Computed values

Formula & Space group & Functional & Remark & Computed energy gap [eV] \\
\hline
KCd2InSe4 & I-42m & WC & doubtful: it relaxed to a cell whose proportions differ from the given one's by over 8% & 0.42 \\